crystal	space group	case	method	computed gap between filled and empty levels [eV]
HgZn4Te5	Cm	Al substituting for Zn (site 2 of 4), 1 in 12	LDA	0.000